formula, system, theory, remark, φ (uncoated substrate) [eV]
adsorbate-free NiAl(110), "ordered monolayer of the phosphonic acid C12H27O3P (R-PO(OH)2 → RPO3* + H2, R = dodecyl), Γ = 3.46 molecules nm⁻², 2/cell", rev-vdW-DF2, not checked against measurements, 4.92
bare Cu(110), "ordered monolayer of the thiol C12H26S (R-SH → RS* + ½ H2, R = dodecyl), 5.58 molecules per nm², 1 per cell", BEEF-vdW on rev-vdW-DF2 geometries, not checked against measurements, 4.65
bare Ir(111), "ordered monolayer of the phosphonic acid C11H26NO3P (R-PO(OH)2 → RPO3H* + ½ H2, R = 11-aminoundecyl), 5.24 molecules per nm², 1 per cell", optB88-vdW on rev-vdW-DF2 geometries, not checked against measurements; noisy by about 0.05 eV, 5.77